Computed values

HISS gives a Si dangling bond (backed by three Si, a model of the Pb1 centre) near the interface of SiO2/Si(001) interface (model 2) (1.1 Å into the Si from interface 2, total charge +1, reaction: Si-H + H on an anion → bare Si + H2) (remark: one path at one site in one model; the H2 is bound to the site; the same calculation in HSE06 missed its lab check) a forward barrier of 0.72 eV, a reverse barrier of 0.42 eV and a reaction energy (final less initial state) of 0.30 eV.
RPBE predicts that an O vacancy near the interface of HfO2/SiO2 on Si(001) (model 2) (0.8 Å into the amorphous SiO2 from interface 1, the upper (001) face of Si against SiO2, total charge 0, reaction: Si-Si + H2O → Si-OH + H-Si) (remark: one path at one site in one model; not checked against measurements) has a forward barrier of 1.25 eV, a reverse barrier of 2.60 eV and a reaction energy (final less initial state) of -1.35 eV.